O vacancy–H complex near the amorphous Al2O3/bixbyite In2O3(001) interface, 5.2 Å from interface 1 on the amorphous Al2O3 side
functional: TASK
remark: one site in one model; shallow levels aren't counted; the passivant doesn't stay bonded at the defect; includes a wider rearrangement of the stack
stable defect charge q over the entire band gap of bixbyite-type In2O3: 3 e